Simulation summary

According to HSE, the (001) face of monoclinic Au5Ag2 (C2/c, monoclinic) (11.2 Å thick film) has a calculated bandgap energy of 0.00 eV. According to PBEsol+DMFT, the (001) face of monoclinic MoGe2O6 (C2/c, monoclinic) (7.9 Å thick film) has a calculated bandgap energy of 0.00 eV. At the DFT-LDA level, the (010) face of monoclinic AgBi2O3F (P21/m, monoclinic) (7.1 Å thick film) shows a calculated bandgap energy of 2.41 eV. At the r²SCAN level, the (010) surface of VMoAs4 (Cm) (9.8 Å film) shows a calculated bandgap energy of 0.00 eV.